DFT results

We ran DFT-HSE06 on Pt substituting for Pd in TaPd2 (Immm) (1 in 18) and found that its substitution energy E_sub is -0.61 eV.
We ran DFT-r2SCAN on rhombohedral Cs₅CuSb₂ (R3̄m) and found that its mean atomic volume is 44.9 Å³ per atom.
We ran DFT-PBEsol on Nb incorporated on the Ti sublattice (site 2 of 2) in hexagonal N₂PSnTi₄ (P6̄m2) (sublattice concentration 1/16) and found that its electronic density of states near the Fermi level (within about 0.4 eV) is 0.523 states/eV per atom.
We ran DFT-r2SCAN on neutral antisite Al on the Zn sublattice in orthorhombic Al₃Y₃Zn₂ (Cmcm) (pure-element reservoirs, 48-atom supercell) and found that its ΔE_f is -0.05 eV.
We ran PET-OMat-S (machine-learned potential) on cubic Cr₆PdRh (Pm3̄) and found that its Cr₃Rh–Cr₃Pd mixing energy (Pm3̄n endmembers as reference) is 0.229 meV per atom.
When the (010) orthorhombic Al₂B₂GaN₅ surface (Imm2) (slab thickness = 21.4 Å) is calculated with GW (G₀W₀@r2SCAN), the calculated direct band gap is 3.510 eV.
When a free-standing 2D crystal of hexagonal molybdenum ditelluride (P6̄m2) (2 monolayers) is calculated with rVV10, the energy of cleavage is 0.46 J/m2.
We ran DFT-r2SCAN on the (101̄1) rhombohedral PSr₂ surface (R3̄m) (slab thickness = 11.2 Å) and found that its surface energy γ is 0.50 J/m2.
When monoclinic P₂SSc₄Se (C2/c) is calculated with DFT-PBEsol, the mean atomic volume is 18.3 Å³ per atom.
When Ni incorporated on the Al sublattice in tetragonal Ag₇Al (P4/mmm) (sublattice concentration 1/4) is calculated with DFT-r2SCAN, the a is 4.068 Å, the c-axis length is 8.129 Å, the mean dopant–neighbour distance over the 12 closest atoms is 2.829 Å and the change in average atomic volume is -0.902 %.
We ran BEEF-vdW on a neutral Cu-site vacancy (7-fold site) in trigonal Cu₂GeSnY₂ (P3m1) (pure-element reservoirs, 24-atom supercell) (remark: doubtful: it includes the strain energy of another functional's geometry) and found that its ΔE_f is 0.71 eV.
We ran DFT-r2SCAN on the (112̄0) rhombohedral AgBaF₆ surface (R3̄m) (slab thickness = 3.8 Å) and found that its electronic density of states near the Fermi level (within about 0.2 eV) is 0.305 states/eV per atom.
When tetragonal AgAuSc (P4/mmm) is calculated with DFT-PBEsol, the mean atomic volume is 17.9 Å³ per atom.
When the (100) surface of Au3Ag5 (I-4m2) (6.1 Å film) is calculated with DFT-HSE06, the WF is 4.35 eV.
We ran MACE-MPA-0 (machine-learned potential) on monoclinic As₅Bi₂SbTe₆ (Pm) and found that its Hill-averaged shear modulus G_H is 14.27 GPa, its polycrystalline Young's modulus (Hill) is 36.93 GPa, its highest phonon frequency at q = 0 for the cell used in the calculation is 180.4 cm⁻¹, its Bi₃As₅Te₆–Sb₃As₅Te₆ mixing energy (Pm endmembers as reference) is -1.079 meV per atom, its Poisson's ratio ν_H in the Hill approximation is 0.294 and its isotropic aggregate V_P is 2.712 km/s.
When BaMg3La2 (P4/mmm) is calculated with DFT-HSE06 (remark: doubtful: it includes the strain energy of another functional's geometry), the E_form is -0.12 eV per atom.